Task: estimate the MS1 result for La_Ag^{×} in AgBaLaS3 (No. 12) (supercell of 36 atoms) (remark: doubtful: the moment doesn't fit the electron count, so bands are partly filled on this k-mesh).
Answer: net μ_spin per cell 0.998 μB and maximum site-projected spin moment 0.214 μB